Calculations on PbB5O7F3 in Cmc21 with r2SCAN meta-GGA yield an electron Fröhlich coupling constant of 9.62, a hole Fröhlich parameter αh of 7.54 and an average longitudinal optical (LO) phonon energy of 51 meV.

Calculations on K2C2O4 in Pbam with r2SCAN meta-GGA yield an electron Fröhlich coupling constant of 6.30, a hole Fröhlich parameter αh of 10.0 and an average longitudinal optical (LO) phonon energy of 36 meV.

Calculations on Li2CeN2 in P-3m1 with r2SCAN meta-GGA yield an electron Fröhlich coupling constant of 5.04, a hole Fröhlich parameter αh of 1.34, a polaronic binding energy of a hole of 91 meV, an effective mass of the hole polaron of 1.3 mₑ and an average longitudinal optical (LO) phonon energy of 67 meV.

Calculations on Bi2ScInO6 in R3 with r2SCAN meta-GGA yield an electron Fröhlich coupling constant of 2.10, an electron-polaron binding energy Eb of 125 meV, a m*_pol (electron) of 1.1 mₑ and an average longitudinal optical (LO) phonon energy of 58 meV.